TiCoGe2 (space group P4/mmm); GGA-PBE; mean atomic volume: 14.0 A^3/atom
YHO2 (space group Pnma, orthorhombic); GGA-PBE; mean atomic volume: 12.2 A^3/atom
PtNi (space group R-3m, rhombohedral); EAM (force field); mean atomic volume: 12.7 A^3/atom
Al2CoRu (space group P4/mmm, tetragonal), P = 3 GPa; PET-OMat-S (machine-learned potential); mean atomic volume: 12.5 A^3/atom